First-principles data

When an O atom (bonded to 1 H at 0.96 Å, 1 Zn at 2.14 Å and 2 Hf at 2.15 to 2.76 Å; bonded to the added H; 1.0 Å into the amorphous HfO2 from the interface) at interstitial H (charge +1; 0.2 Å into the amorphous HfO2 from the interface) in a stack of all-amorphous HfO<sub>2</sub>-on-In<sub>3</sub>GaZn<sub>2</sub>O<sub>8</sub> stack is calculated with PBEsol ΔSCF on HSE06 geometries (remark: atoms' shifts narrowly missed their lab check; one small model of the interface), the core-level O 1s binding-energy shift (relative to the mean line inside the amorphous HfO2 without the defect) is 1.67 eV, the initial-state part of the O 1s shift (relative to the mean line inside the amorphous HfO2 without the defect) is 1.11 eV and the final-state (screening) part of the O 1s shift (relative to the mean line inside the amorphous HfO2 without the defect) is 0.56 eV.